Simulation summary

Crystal, Case, Method, Remark, Lower limit of log10 of the uptake rate on TiN(100) over that on SiO2 (250 °C), Lower limit of log10 of the uptake rate on TiN(100) over that on SiO2 (400 °C), Upper limit of log10 of the uptake rate on TiN(100) over that on SiO2 (250 °C), Upper limit of log10 of the uptake rate on TiN(100) over that on SiO2 (400 °C)
"bare TiN(100) vs. a-SiO2, σ(OH) = 4.1 nm⁻²", "initial uptake of MoCl5 after the inhibitor ethanol (100 Pa; a layer with a one-molecule gap in each cell wherever it stays), precursor supplied at 10 Pa", transition-state theory on rev-vdW-DF2//r2SCAN+rVV10 (no better than guessing on published processes), "this method missed its lab check on sticking probabilities; first steps on ideal surfaces, not a film's selectivity; one patch of a glass that a learned potential made; the limits are for a further step that takes 1 s or no time; the slab has a lower form; this approach missed its lab check on selectivity; uptake on TiN(100) is rough", -1.9, -4.7, 2.0, 2.5